{"compound": "Y8Ge3Te5", "space_group": "R-3m", "method": "r2SCAN+rVV10", "imaginary part of the dielectric constant due to interband transitions at 3 eV": 7.4, "imaginary part of the dielectric constant due to interband transitions at 5 eV": 10}
{"compound": "hexagonal intermetallic LaAg₂Sn", "space_group": "P6₃/mmc", "method": "r2SCAN", "imaginary part of the dielectric constant due to interband transitions at 3 eV": 14, "imaginary part of the dielectric constant due to interband transitions at 5 eV": 6.9}
{"compound": "trigonal intermetallic HfTa₃V₈", "space_group": "P3m1", "method": "r2SCAN", "imaginary part of the dielectric constant due to interband transitions at 0.5 eV": 81, "imaginary part of the dielectric constant due to interband transitions at 0.75 eV": 58, "imaginary part of the dielectric constant due to interband transitions at 1 eV": 49, "imaginary part of the dielectric constant due to interband transitions at 1.25 eV": 40, "imaginary part of the dielectric constant due to interband transitions at 1.5 eV": 38, "imaginary part of the dielectric constant due to interband transitions at 2 eV": 37}
{"compound": "orthorhombic intermetallic TiW", "space_group": "Pmmn", "method": "r2SCAN", "imaginary part of the dielectric constant due to interband transitions at 3 eV": 18, "imaginary part of the dielectric constant due to interband transitions at 5 eV": 18}
{"compound": "orthorhombic intermetallic SrCaGaSn", "space_group": "Amm2", "method": "r2SCAN", "imaginary part of the dielectric constant due to interband transitions at 0.5 eV": 4.5, "imaginary part of the dielectric constant due to interband transitions at 0.75 eV": 6.9, "imaginary part of the dielectric constant due to interband transitions at 1 eV": 6.5, "imaginary part of the dielectric constant due to interband transitions at 1.25 eV": 12, "imaginary part of the dielectric constant due to interband transitions at 1.5 eV": 16, "imaginary part of the dielectric constant due to interband transitions at 2 eV": 18}
{"compound": "hexagonal yttrium rhodium germanide YRh₆Ge₄", "space_group": "P6̄m2", "method": "r2SCAN", "imaginary part of the dielectric constant due to interband transitions at 0.5 eV": 40, "imaginary part of the dielectric constant due to interband transitions at 0.75 eV": 41, "imaginary part of the dielectric constant due to interband transitions at 1 eV": 36, "imaginary part of the dielectric constant due to interband transitions at 1.25 eV": 31, "imaginary part of the dielectric constant due to interband transitions at 1.5 eV": 26, "imaginary part of the dielectric constant due to interband transitions at 2 eV": 20}
{"compound": "rhombohedral intermetallic YHf₃Rh₄", "space_group": "R3̄m", "method": "r2SCAN", "imaginary part of the dielectric constant due to interband transitions at 3 eV": 11, "imaginary part of the dielectric constant due to interband transitions at 5 eV": 13}
{"compound": "orthorhombic intermetallic Ba₄AgZn₃", "space_group": "Pmm2", "method": "r2SCAN", "imaginary part of the dielectric constant due to interband transitions at 0.5 eV": 59, "imaginary part of the dielectric constant due to interband transitions at 0.75 eV": 31, "imaginary part of the dielectric constant due to interband transitions at 1 eV": 26, "imaginary part of the dielectric constant due to interband transitions at 1.25 eV": 26, "imaginary part of the dielectric constant due to interband transitions at 1.5 eV": 19, "imaginary part of the dielectric constant due to interband transitions at 2 eV": 11}
{"compound": "monoclinic Y₆Sb₂AsTe₃", "space_group": "C2/m", "method": "r2SCAN+rVV10", "imaginary part of the dielectric constant due to interband transitions at 0.5 eV": 34, "imaginary part of the dielectric constant due to interband transitions at 0.75 eV": 12, "imaginary part of the dielectric constant due to interband transitions at 1 eV": 7.1, "imaginary part of the dielectric constant due to interband transitions at 1.25 eV": 3.1, "imaginary part of the dielectric constant due to interband transitions at 1.5 eV": 2.3, "imaginary part of the dielectric constant due to interband transitions at 2 eV": 4.3}
{"compound": "monoclinic intermetallic Ba₃Pd₄Ag₂", "space_group": "C2/m", "method": "r2SCAN", "imaginary part of the dielectric constant due to interband transitions at 3 eV": 8.7, "imaginary part of the dielectric constant due to interband transitions at 5 eV": 5.0}
{"compound": "Sr2Pt4AgGa3", "space_group": "P-4m2", "method": "r2SCAN", "imaginary part of the dielectric constant due to interband transitions at 0.5 eV": 93, "imaginary part of the dielectric constant due to interband transitions at 0.75 eV": 53, "imaginary part of the dielectric constant due to interband transitions at 1 eV": 40, "imaginary part of the dielectric constant due to interband transitions at 1.25 eV": 33, "imaginary part of the dielectric constant due to interband transitions at 1.5 eV": 23, "imaginary part of the dielectric constant due to interband transitions at 2 eV": 13}
{"compound": "monoclinic bismuth indium sulfide BiInS₂", "space_group": "C2/c", "method": "r2SCAN+rVV10", "imaginary part of the dielectric constant due to interband transitions at 0.5 eV": 5.1, "imaginary part of the dielectric constant due to interband transitions at 0.75 eV": 1.5, "imaginary part of the dielectric constant due to interband transitions at 1 eV": 0.89, "imaginary part of the dielectric constant due to interband transitions at 1.25 eV": 0.83, "imaginary part of the dielectric constant due to interband transitions at 1.5 eV": 1.3, "imaginary part of the dielectric constant due to interband transitions at 2 eV": 3.2}